{"formula": "melt-quenched amorphous InGaZnO4 (quench rate 270 K/ps)", "case": "O atom (bonded to 1 In, 1 Ga and 2 Zn at 1.84 to 2.20 Å), defect-free, quenched sample 2", "xc": "HSE06 on r²SCAN geometries", "remark": "such values missed their lab check; a learned potential made the glass", "C_Q (e²qQ/h) of ¹⁷O [MHz]": -3.10}